Calculated properties

InTe (Fm-3m), [111] axis strained by -3%, remaining dimensions unchanged | N12 (remark: without LO-TO splitting) | top optical phonon 84 cm⁻¹
ordered Sn0.125Si0.875 (Pmm2), at 1 gigapascals | DFT (PBEsol) (remark: without LO-TO splitting) | top optical phonon 502 cm⁻¹
Ni2PtCo3 (P3m1) | DFT (PBEsol) (remark: without LO-TO splitting) | top optical phonon 302 cm⁻¹
Cd2AsI (I-42d), at 2 GPa | r2SCAN meta-GGA (remark: without LO-TO splitting) | top optical phonon 259 cm⁻¹
Pb3ZnSe2Te2 (R3m) | PET-MAD-S 1.6 (machine-learned potential) (remark: without LO-TO splitting) | top optical phonon 152 cm⁻¹
ordered Cs0.5Rb0.5CdP (P4mm), +0.8% (001) biaxial strain | PET-MAD-S 1.6+D3(BJ) (machine-learned potential) (remark: without LO-TO splitting) | top optical phonon 242 cm⁻¹
Nb2Mn3Sn (R-3m) | r2SCAN meta-GGA (remark: without LO-TO splitting) | top optical phonon 376 cm⁻¹
ordered In0.6Ga0.4P0.8As0.2 (Imm2), -0.5% (001) biaxial strain | HSE06 hybrid DFT (remark: without LO-TO splitting) | top optical phonon 359 cm⁻¹
SiGeN2O (P1), +1.5% biaxial strain in the (001) plane, other dimensions held | DFT (PBEsol) (remark: without LO-TO splitting) | top optical phonon 919 cm⁻¹
HfSnO4 (Pmmm) | PET-OMAD-S (machine-learned potential) (remark: without LO-TO splitting) | top optical phonon 770 cm⁻¹
Sn2MgBeSb4 (I-42m) | r2SCAN meta-GGA (remark: without LO-TO splitting) | top optical phonon 455 cm⁻¹
Mg2YPd2 (I4/mmm) | DFT (PBEsol) (remark: without LO-TO splitting) | top optical phonon 346 cm⁻¹
MgEu4Se2Te3 (R3m) | r2SCAN meta-GGA (remark: without LO-TO splitting) | top optical phonon 217 cm⁻¹
Ga3YN4 (Pmm2), at the lattice parameters of InGa3N4 | HSE06 hybrid DFT (remark: without LO-TO splitting) | top optical phonon 733 cm⁻¹
AuRb4Cl3 (Cmmm) | r2SCAN meta-GGA (remark: without LO-TO splitting) | top optical phonon 134 cm⁻¹
CaLaRhNi (Amm2) | PET-OMat-S (machine-learned potential) (remark: without LO-TO splitting) | top optical phonon 194 cm⁻¹
Sn6SiO8 (F-43m) | HSE06 hybrid DFT (remark: without LO-TO splitting) | top optical phonon 833 cm⁻¹
CuLaMgP2 (P3m1) | DFT (PBEsol) (remark: without LO-TO splitting) | top optical phonon 377 cm⁻¹
Ba2AsI (R3m) | MACE-MPA-0 (machine-learned potential) (remark: without LO-TO splitting) | top optical phonon 126 cm⁻¹
GaMg2Si (Amm2), uniaxial strain ε = -1.5% along [100] | DFT (PBEsol) (remark: without LO-TO splitting) | top optical phonon 338 cm⁻¹
In4Sb3Bi (Amm2) | r2SCAN meta-GGA (remark: without LO-TO splitting) | top optical phonon 169 cm⁻¹
ordered Cs0.5Rb0.5HgBi (P4mm) | MACE-MPA-0 (machine-learned potential) (remark: without LO-TO splitting) | top optical phonon 73 cm⁻¹
AlInSe2Te (Cm), +1.6% biaxial (001) strain at constant perpendicular cell length | rVV10 (remark: without LO-TO splitting) | top optical phonon 288 cm⁻¹
Ni3Co (R-3m), +2.4% biaxial (0001) strain at constant perpendicular cell length | DFT (PBEsol) (remark: without LO-TO splitting) | top optical phonon 290 cm⁻¹